Computed values

We ran r²SCAN on a freestanding (10-10) thin film (t = 1.12 nm) of hexagonal MoP (P-6m2) ([1-210] transport at 300 K, asymmetrically terminated film of 8 atomic planes, P-terminated top side decorated with ordered F adatoms at an areal density of 9.7 nm⁻²) (remark: not checked against measurements) and found that its Sharvin conductance per width GSh/W at a Fermi-level offset of -0.2 eV is 8.60 G₀/nm, its Sharvin conductance per width GSh/W at a Fermi-level offset of -0.1 eV is 7.93 G₀/nm, its Sharvin conductance per width GSh/W at a Fermi-level offset of +0.1 eV is 7.85 G₀/nm and its Sharvin conductance per width GSh/W at a Fermi-level offset of +0.2 eV is 7.92 G₀/nm.